Computed values

formula	symmetry	case	functional	remark	result	experiment
ZrTi3O8	No. 21	V_Ti^{0} (site 2 of 2), 36-atom cell	RPBE	-	calculated widest DOS gap near the Fermi level EF 2.137 eV; calculated HOMO-LUMO gap 0.019 eV	-
BN	F-43m	(110) surface, 6.4 Å film	MS2	-	electron affinity (EA) 4.0 eV	BN (cubic, F-43m): electron affinity -0.3 eV
spinel cadmium gallate	-	V_Cd^{0}, 28-atom cell, from the pure elements	DFT (LDA)	doubtful: it includes the strain energy of another functional's geometry	defect formation enthalpy ΔHf 5.8 eV	-
Pd4Co2Si3 (010)	No. 38	10.3 Å film	SevenNet-0 (machine-learned potential)	-	specific surface energy 1.7 J/m2	-
BaZrFe4P4	No. 12	-	DFT (PBE)	-	formation energy -0.7 eV/atom	-
Si5C3Sn2	No. 8	-	DFT (PBE)	-	electronic DOS in a window of about ±0.4 eV centered on the Fermi energy 0.257 states/eV per atom	-
HfC	I4/mmm	under +1% of biaxial strain in the (001) plane	DFT (PBE)	-	electronic DOS in a window of about ±0.4 eV centered on the Fermi energy 0.148 states/eV per atom	-
In4Sn (010)	No. 12	3.6 Å film	DFT (PBE)	-	E_vac − EF 4.0 eV	-